Simulation summary

Crystal; Symmetry; System; Method; Remark; Result
Ti2Ag; I4/mmm; Cd substituting for Ti, 5.56% Cd; HSE; -; density of states within about 0.4 eV of the Fermi level 0.431 states/eV per atom
FrHO; Cmc2_1; neutral point defect V_O, 36-atom supercell, referenced to the pure elements; MS1; doubtful: it includes the strain energy of another functional's geometry; formation energy 3.56 eV
Ca2Mg4Zn; R-3m; -; HSE; doubtful: it includes the strain energy of another functional's geometry; formation energy -0.05 eV/atom
SnPdY; P31m; point defect Pt_Pd (next to 6 Sn and 3 Y), sublattice concentration 1/9; rev-vdW-DF2; doubtful: it includes the strain energy of another functional's geometry; substitution energy -0.36 eV
LiCsI2; Immm; (001) surface, film thickness 8.6 Å; HSE; -; calculated band gap 4.48 eV
AuRbCsP; Amm2; point defect Ge_P (6-fold site), sublattice concentration 1/8; GW (G₀W₀@r²SCAN); -; "calculated widest gap near the Fermi level 0.948 eV; calculated gap between filled and empty levels 0.948 eV"
β-moly disilicide; P6_222; point defect Gd_Mo, sublattice concentration 1/9; GGA-PBEsol; -; substitution energy 2.16 eV
InAlBP3; P3m1; Ge substituting for P (next to 1 B), 1 in 27; HSE; -; "calculated widest gap near the Fermi level 0.904 eV; calculated gap between filled and empty levels 0.000 eV"
CsPdBr3; C2/m; (010) surface, 16.1 Å film; r²SCAN; -; surface energy 0.06 J/m2
Ga4CoIr3Y2; P-4m2; neutral point defect V_Ga (site 3 of 3), supercell size: 30 atoms; r²SCAN+SOC; -; density of states within about 0.4 eV of the Fermi level 0.551 states/eV per atom
Ag4TeO5; I4/m; (001) surface, film thickness 7.8 Å; HSE; -; calculated band gap 1.40 eV
Ni2Co5; C2/m; -; EAM (force field); -; lowest optical phonon at the zone centre (negative if imaginary) 147.3 cm⁻¹
Co4Rh; I4/mmm; -; GGA-PBEsol; -; volume 11.2 Å³/atom
SeO2; Pmc21; P substituting for Se (site 2 of 2), 1 in 8; rVV10; doubtful: the cell isn't fully relaxed; substitution energy -1.87 eV
ZnNbTi2; P4/mmm; neutral point defect Zn_Ti, supercell size: 32 atoms; r²SCAN; -; "mean outward shift of the defect site's first shell of neighbours -0.017 Å; largest shift of a host atom 0.079 Å"
AlPdCoSc; F-43m; (110) surface, film thickness 6.5 Å; r²SCAN; -; "density of states within about 0.2 eV of the Fermi level 0.541 states/eV per atom; spin polarisation near the Fermi level 2.87 %; largest spin moment on one atom 1.417 μB"
Fe2CuInSe4; I-42m; -; PBEsol+DMFT; -; "largest lasting moment of a d shell in the paramagnet 3.805 μB; largest instantaneous moment of a d shell 3.837 μB"
W4C3; R-3m; neutral point defect W_i, supercell size: 28 atoms; GGA-PBEsol; -; density of states within about 0.4 eV of the Fermi level 0.442 states/eV per atom
Ni4MgO8; R-3m; point defect S_O (3-fold site), sublattice concentration 1/16; PBEsol+DMFT; not the ground state; "largest lasting moment of a d shell in the paramagnet 1.835 μB; largest instantaneous moment of a d shell 1.882 μB"
Ir3Co5RhTi3; P2/m; -; GGA-PBEsol; -; "shear modulus (Hill average) 140.1 GPa; Young's modulus (Hill average) 358.3 GPa; highest zone-centre vibration of the computed cell 284.7 cm⁻¹; energy of mixing from Ti3RhCo8 and Ti3RhIr8 in the P2/m structure -13.96 meV/atom; Poisson's ratio (Hill average) 0.279; longitudinal speed of sound in a polycrystal 6.048 km/s"
Al3IrLa; I4mm; (100) surface, film thickness 4.3 Å; HSE; -; calculated band gap 0.00 eV
Y2Fe3Al; P63/mmc; neutral H interstitial, 36-atom cell, from the pure elements; HSE; doubtful: it includes the strain energy of another functional's geometry; formation energy -0.51 eV
Al8Cu3Ag2; Cmmm; neutral point defect V_Al (11-fold site), supercell size: 26 atoms; r²SCAN; -; density of states within about 0.4 eV of the Fermi level 0.258 states/eV per atom
Ir3Fe; Pm-3m; point defect In_Ir, sublattice concentration 1/24; GGA-PBEsol; doubtful; substitution energy -0.20 eV
PbSnRb2KCl8; P-1; -; MACE-MPA-0 (machine-learned potential); -; volume 44.6 Å³/atom
NiAs-type AlAs; P63/mmc; Br substituting for As, 1 in 24; LDA; doubtful: it includes the strain energy of another functional's geometry; substitution energy -0.88 eV
Cu2GeS3; Imm2; Si substituting for Cu, 1 in 10; GGA-PBEsol; -; density of states within about 0.4 eV of the Fermi level 0.146 states/eV per atom
Nb2Sn3S7Se3; Cm; -; HSE06+D3(BJ); -; calculated band gap 0.35 eV
InRuSc2; P4/mmm; -; AM05; doubtful; mean Fermi velocity 5.533 10⁵ m/s
Al2ZnPdSc4; R-3m; neutral point defect Sc_Zn, 32-atom supercell, referenced to the pure elements; optB88-vdW; doubtful: it includes the strain energy of another functional's geometry; formation energy 1.10 eV
HfTi3C2N2; R-3m; -; GAM; -; density of states within about 0.4 eV of the Fermi level 0.342 states/eV per atom
Ga4Te5Se; P1; -; r²SCAN; -; volume 31.1 Å³/atom